| compound | space group | functional | site moments (La) [μB] |
|---|---|---|---|
| Na4La2Br9 | P-3c1 | r2SCAN+rVV10 | 0.23 |